Simulation summary

DFT (PBEsol) gives Sc$_{3}$TiNi$_{3}$Pd (space group C2/c) a density of states within about 0.4 eV of the Fermi energy of 0.859 states/eV per atom and a mixing energy relative to Sc$_{3}$TiPd$_{4}$ and Sc$_{3}$TiNi$_{4}$ in the I4/mmm structure of 10.27 meV/atom.
HSE06 hybrid DFT gives niobium digermanide (NbGe$_{2}$) (space group P6$_{4}$22) a density of states within about 0.4 eV of the Fermi energy of 0.288 states/eV per atom.
HSE12s gives a neutral La-on-Y antisite defect (La$_{Y}$) in LaY$_{2}$Ga$_{6}$ (space group P$\bar{3}$1m) (simulation box of 27 atoms) a density of states within about 0.4 eV of the Fermi energy of 0.371 states/eV per atom.
HSE06 hybrid DFT predicts that Sn$_{4}$SbAs$_{2}$ (space group I$\bar{4}$2m) has a density of states within about 0.4 eV of the Fermi energy of 0.284 states/eV per atom.